DFT results

| crystal | space group | case | functional | result |
|---|---|---|---|---|
| RbOH | P2₁/m | +0.75% equibiaxial strain in (010) | r2SCAN | hole effective mass mh* harmonically averaged over directions 2.027 m₀ |
| ordered NbS₁.₂₅Se₀.₇₅ | P3m1 | +1% equibiaxial strain in (0001) | rev-vdW-DF2 | strain energy Es 2.881 meV per atom; mean in-plane stress σ∥ (positive = tensile) 2.088 GPa |
| Zn₂MgS₃ | Pmn2₁ | fixed MgCd₂S₃ cell | LAK | hole effective mass mh* harmonically averaged over directions 0.606 m₀ |
| LaSi₂TaO₈ | I4̄m2 | - | GW (G₀W₀@PBEsol) | theoretical lowest direct bandgap 5.064 eV |